When a Zn atom (bonded to 4 O; to 5 O without the defect; 2.48 Å from the defect) at an O vacancy (charge 0; the missing O was bonded to 3 In and 1 Zn; nearest metals In at 1.5 Å, In at 2.0 Å, In at 2.4 Å, Zn at 2.5 Å and Zn at 3.1 Å) in glassy InGaZnO₄ is calculated with LAK on r2SCAN geometries (remark: such values missed their lab check; a learned potential made the glass), the quadrupole coupling C_Q of ⁶⁷Zn is 23.3 MHz.